First-principles data

r2SCAN's bands fitted to HSE06's (with spin-orbit coupling) gives Sr3(BO3)As (P63/mmc) a band gap used in the calculation (HSE06 with spin-orbit coupling) of 2.80 eV. r2SCAN's bands fitted to HSE06's (with spin-orbit coupling) predicts that monoclinic ordered ZnSiAs0.5P1.5 (C2) has a band gap used in the calculation (HSE06 with spin-orbit coupling) of 1.88 eV. r2SCAN's bands fitted to HSE06's (with spin-orbit coupling) gives triclinic As4Cu2Mg3O16 (P1) a band gap used in the calculation (HSE06 with spin-orbit coupling) of 1.99 eV. r2SCAN's bands fitted to HSE06's (with spin-orbit coupling) gives tetragonal Ag2CdSiTe4 (I-42m) a band gap used in the calculation (HSE06 with spin-orbit coupling) of 0.90 eV. r2SCAN's bands fitted to HSE06's (with spin-orbit coupling) gives hexagonal Bi2O9Si3 (P6_3/m) a band gap used in the calculation (HSE06 with spin-orbit coupling) of 4.79 eV. r2SCAN's bands fitted to HSE06's (with spin-orbit coupling) gives tetragonal BeCu2GeS4 (I-4) (temperature: 600, bands: hse06, carriers: holes, doping: 19) a band gap used in the calculation (HSE06 with spin-orbit coupling) of 2.20 eV. r2SCAN's bands fitted to HSE06's (with spin-orbit coupling) gives tetragonal Ba4Bi2O (I4mm) a band gap used in the calculation (HSE06 with spin-orbit coupling) of 0.53 eV. r2SCAN's bands fitted to HSE06's (with spin-orbit coupling) gives orthorhombic AsCuNa2 (Cmcm) a band gap used in the calculation (HSE06 with spin-orbit coupling) of 1.27 eV. r2SCAN's bands fitted to HSE06's (with spin-orbit coupling) gives monoclinic Rb2S3Si (C2/m) a band gap used in the calculation (HSE06 with spin-orbit coupling) of 3.92 eV. r2SCAN's bands fitted to HSE06's (with spin-orbit coupling) predicts that monoclinic S4SiSr2 (P2_1/m) has a band gap used in the calculation (HSE06 with spin-orbit coupling) of 3.95 eV. r2SCAN's bands fitted to HSE06's (with spin-orbit coupling) gives monoclinic AgInS3Zn (Cm) a band gap used in the calculation (HSE06 with spin-orbit coupling) of 1.56 eV. r2SCAN's bands fitted to HSE06's (with spin-orbit coupling) predicts that monoclinic ordered CuGaTe0.5S1.5 (C2) has a band gap used in the calculation (HSE06 with spin-orbit coupling) of 1.73 eV. r2SCAN's bands fitted to HSE06's (with spin-orbit coupling) predicts that trigonal InSe3Si (P-31m) has a band gap used in the calculation (HSE06 with spin-orbit coupling) of 1.62 eV. r2SCAN's bands fitted to HSE06's (with spin-orbit coupling) predicts that chalcopyrite AlLiTe2 has a band gap used in the calculation (HSE06 with spin-orbit coupling) of 2.70 eV. r2SCAN's bands fitted to HSE06's (with spin-orbit coupling) predicts that orthorhombic CuNaSe2 (Pnnm) has a band gap used in the calculation (HSE06 with spin-orbit coupling) of 0.79 eV. r2SCAN's bands fitted to HSE06's (with spin-orbit coupling) predicts that ZnGeAsP (Cc) (temperature: 300, bands: hse06, carriers: holes, doping: 19) has a band gap used in the calculation (HSE06 with spin-orbit coupling) of 1.57 eV.